Within PET-MAD, Sn₂InLa₂ (P4/mbm) (temperature: 1200) is found to have a thermal expansion anisotropy (α_max − α_min along the cell axes) from 300 K to 1200 K in MD with a universal potential of 31.7 ppm/°C.